Calculated properties

compound & space group & case & method & remark & theoretical energy band gap [eV] \\
\hline
TiNb₄Ge₃(101) & I4/mcm & 11.2 Å slab & HSE06 & - & 0.00 \\
MnNiS₄ & C2/m & sheet, number of layers: 2 & HSE06 & doubtful & 0.52 \\
MgCdZn2Te4 & P3m1 & (11-20) surface, 8.8 Å film & r²SCAN & - & 2.53 \\
Li₂PdBr₆ & P3̄1m & - & PBEsol+DMFT & - & 1.56 \\